Computed values

When orthorhombic Sc2AlAs3(001) surface (space group Immm) (17.2 Å slab) is calculated with DFT (PBEsol), the work function φ is 4.19 eV.
When MoAlB MAB phase(001) surface (7.7 Å slab) is calculated with DFT (PBEsol), the work function φ is 4.47 eV.
When tetragonal LaCuAl3(100) surface (space group I4mm) (10.6 Å slab) is calculated with r2SCAN meta-GGA, the work function φ is 3.97 eV.
When monoclinic ordered NiGe0.5Si0.5(100) surface (space group P2_1) (4.5 Å slab) is calculated with DFT (PBE), the work function φ is 4.55 eV.
When antifluorite Be2B(111) surface (10.6 Å slab) is calculated with r²SCAN+D3(BJ), the work function φ is 4.52 eV.
When tetragonal TiAg(100) surface (space group P4/nmm) (8.5 Å slab) is calculated with DFT (PBE), the work function φ is 3.66 eV.
When orthorhombic TiNbGe2(100) surface (space group Cmmm) (7.2 Å slab) is calculated with DFT (PBEsol), the work function φ is 4.11 eV.
When B20 RhSn(001) surface (10.2 Å slab) is calculated with rSCAN, the work function φ is 4.49 eV.
We ran DFT (PBE) on tetragonal TaTiC2(110) surface (space group P4/mmm) (8.8 Å slab) and found that its work function φ is 3.78 eV.
When tetragonal ordered Ta0.5Nb0.5C(110) surface (space group P4/mmm) (4.5 Å slab) is calculated with DFT (PBE), the work function φ is 3.33 eV.
When the (010) surface of PdNiGe2 (space group P21/m) (3.5 Å film) is calculated with DFT (PBEsol), the work function φ is 4.86 eV.
When monoclinic WMoIn2As2(100) surface (space group C2/m) (9.3 Å slab) is calculated with DFT (PBEsol), the work function φ is 4.16 eV.